H4NI [P4/nmm] | PBEsol+D3(BJ) | softest optical mode frequency at q = 0 (negative if unstable) 56.76 1/cm
KAgSe [No. 129] | r2SCAN meta-GGA | softest optical mode frequency at q = 0 (negative if unstable) 41.53 1/cm
RhAlBr6 [C2] | HSE06+D3 | softest optical mode frequency at q = 0 (negative if unstable) 73.80 1/cm
AgCuTl₂Te₄ [No. 82] | r2SCAN meta-GGA | softest optical mode frequency at q = 0 (negative if unstable) 33.27 1/cm | κl,avg (300 K) 2.475 W/m·K | basal-plane (⊥ c) lattice thermal conductivity at T = 300 K 2.511 W/m·K | lattice contribution to the c-axis thermal conductivity at 300 K 2.403 W/m·K | average κL at 300 K (isotopically pure) 2.483 W/m·K
Ga2AlP3 [P3m1], on the lattice of Ga2AlAs3 | HSE06 hybrid DFT | softest optical mode frequency at q = 0 (negative if unstable) 54.10 1/cm
NbAsP [No. 12] | SevenNet-0 (machine-learned potential) | softest optical mode frequency at q = 0 (negative if unstable) 87.20 1/cm
CuAgZnGeS₄ [No. 82] | DFT (PBEsol) | softest optical mode frequency at q = 0 (negative if unstable) 57.68 1/cm
Ta₂NbWRu₂ [No. 65], at 5 GPa | DFT (PBEsol) | softest optical mode frequency at q = 0 (negative if unstable) 105.4 1/cm
MgZn₃Te₄ [No. 6] | DFT (PBEsol) | softest optical mode frequency at q = 0 (negative if unstable) 37.13 1/cm
Ta2TiVSi4 [Pmm2] | DFT (PBEsol) | softest optical mode frequency at q = 0 (negative if unstable) 108.7 1/cm
MgZn₃Se₄ [No. 215] | DFT (PBEsol) | softest optical mode frequency at q = 0 (negative if unstable) 67.89 1/cm | average high-frequency dielectric constant 6.649 | κl,avg (300 K) 12.17 W/m·K | average κL at 300 K (isotopically pure) 12.67 W/m·K | static refractive index n(0) averaged over directions 2.579 | signed birefringence (nε − nω) 0.000
NiB₂ [No. 59] | HISS | softest optical mode frequency at q = 0 (negative if unstable) 124.3 1/cm